First-principles data

- non-crystalline InGaZnO4 with OH, rearranged, then with added HF at an areal density of 0.9 nm⁻², recoil ejection of GaF from the surface, T = 0 K, supercell area 1.16 nm², outward normal recoil of the whole GaF species, with its Ga atom 1.70 Å deeper than the topmost atom and 4 Ga–O bonds to the surface: r2SCAN molecular dynamics (remark: not checked against measurements; a learned potential made the glass) est. post-escape outward K.E. of GaFO(OH) (recoil energy 13.96 eV) 1.28 eV, est. post-escape outward K.E. of GaFO(OH) (recoil energy 15.48 eV) 2.89 eV